First-principles data

* Zr6Mn7 (space group C2/m): r2SCAN density 6.62 g/cm3, ΔE vs. competing phases 36 meV atom⁻¹, E<sub>coh</sub> per atom 4.47 eV/atom, N(E<sub>F</sub>) 0.95 per eV per atom